First-principles data

- InAl3As3Sb [C2], neutral arsenic vacancy defect (VAs) (next to 2 Al and 2 In), 48-atom cell: r²SCAN mean outward NN displacement Δr around the defect -0.271 Å, maximum displacement of a host atom from its unrelaxed position 0.494 Å